AcHgO6I (P312, trigonal) was studied in rVV10, where its calculated band gap equals 1.11 eV.
RbH2PO3S (Cm, monoclinic) was studied in TPSS, where its calculated band gap equals 5.02 eV.
Within HSE06 hybrid DFT, Ga2AlBN4 (R3m, rhombohedral) is found to have a calculated band gap of 4.11 eV.
Within DSH, MgCd2S2Te (P3m1) (+4.5% biaxial strain in the (0001) plane) is found to have a calculated band gap of 1.72 eV.
Within HISS+SOC, Ti4NiAg (Cmmm, orthorhombic) is found to have a calculated band gap of 0.00 eV.
Within WC, ordered Mg0.5Zn0.5La2N2 (Cmmm, orthorhombic) is found to have a calculated band gap of 0.00 eV.
Sr2PtO4 (Cmmm) (on the lattice of Ca2PtO4) was studied in B1WC, where its calculated band gap equals 2.32 eV.
Within r2SCAN meta-GGA, CaAg2As2 (P-3m1, trigonal) is found to have a calculated band gap of 0.00 eV.